DFT results

1. Ga2AlAs3 (space group Imm2, #44), +2% biaxial strain in the (001) plane, other dimensions held: PBEsol average in-plane stress (tensile positive) 2.921 GPa